CF on the 2×1 reconstructed Si(100) surface terminated by one Cl per dimer atom, intact molecule, surface coverage 0.85 nm^-2 by rev-vdW-DF2//r2SCAN+rVV10 (remark: not checked against measurements; the gap nearly closes, so it's sensitive to the cell and method; at best metastable, as a reacted form is lower in r2SCAN+rVV10) => adsorption energy (negative if bound) -1.12 eV
AsH<sub>3</sub> on the 2×1 reconstructed Ge(100) surface terminated by one H per dimer atom, intact molecule, surface coverage 0.78 nm^-2 by r2SCAN+rVV10 (remark: not checked against measurements) => adsorption energy (negative if bound) -0.21 eV
H<sub>2</sub>S on clean α-Al<sub>2</sub>O<sub>3</sub>(1-102), intact molecule, surface coverage 0.82 nm^-2 by RPBE-D3//r2SCAN+rVV10 (remark: not checked against measurements; at best metastable, as a reacted form is lower in r2SCAN+rVV10) => adsorption energy (negative if bound) -0.75 eV
C<sub>2</sub>H<sub>2</sub> on bare C54-phase TiSi<sub>2</sub>(001), intact molecule, surface coverage 0.64 nm^-2 by RPBE (remark: not checked against measurements; the thin slab distorts; the surface is metastable, as it has a lower form) => adsorption energy (negative if bound) -2.47 eV
EtOH adsorbed on amorphous SiO2 with 4.1 F per nm², coverage 0.69 per nm², intact by RPBE-D3//r2SCAN+rVV10 (remark: not checked against measurements; one small patch, and a learned potential made the glass; the surface is metastable, as it has a lower form) => adsorption energy (negative if bound) -0.41 eV
Si(NCO)<sub>4</sub>/Cu(111), clean surface, intact molecule, surface coverage 1.14 nm^-2 by vdW-DF2 (remark: the same calculation in r2SCAN+rVV10 missed its lab check) => adsorption energy (negative if bound) -0.54 eV
MoCl<sub>5</sub> on Mo(110) with 7.1 preadsorbed CH<sub>3</sub> per nm², slab cell with a surface area of 1.12 nm² by RPBE//rev-vdW-DF2 (remark: the same calculation in rev-vdW-DF2 missed its lab check on clean surfaces; the layer rearranges into a higher form than its reference, and a lower one may exist) => adsorption energy E<sub>ads</sub> (negative = bound) 1.24 eV
acetylacetone (enol) adsorbed on Si0.5Ge0.5(100)-(2×1), with one Cl on each dimer atom, intact molecule, surface coverage 0.82 nm^-2 by rev-vdW-DF2//r2SCAN+rVV10 (remark: not checked against measurements; one random arrangement of the alloy) => adsorption energy (negative if bound) -0.37 eV
SiH<sub>2</sub>I<sub>2</sub> adsorbed on the Si-terminated TaSi<sub>2</sub>(10-12) surface by rev-vdW-DF2 (remark: this method missed its lab check; some starts fell apart, so it may be short-lived) => adsorption energy E<sub>ads</sub> (negative = bound) -1.16 eV, E<sub>form</sub> (ref. HI(g), SiH<sub>4</sub>(g), H<sub>2</sub>(g)) -2.50 eV
CH<sub>3</sub>NCH<sub>2</sub> adsorbed on the Si-terminated HfSi(210) surface (b < c < a) by r2SCAN+rVV10//rev-vdW-DF2 (remark: the same calculation in rev-vdW-DF2 missed its lab check) => adsorption energy E<sub>ads</sub> (negative = bound) -1.79 eV, E<sub>form</sub> (ref. CH<sub>4</sub>(g), NH<sub>3</sub>(g), H<sub>2</sub>(g)) 1.70 eV
hydroxylated anatase TiO<sub>2</sub>(001) (4.7 terminal OH per nm²) with adsorbed CH<sub>4</sub>, intact molecule, surface coverage 0.78 nm^-2 by RPA@PBEsol//r2SCAN+rVV10 (remark: not checked against measurements; the real surface's reconstruction is left out) => adsorption energy (negative if bound) -0.13 eV
HNMe2 adsorbed on a free monolayer of MoS2, intact molecule, surface coverage 0.72 nm^-2 by RPBE-D3//r2SCAN+rVV10 (remark: not checked against measurements) => adsorption energy (negative if bound) -0.39 eV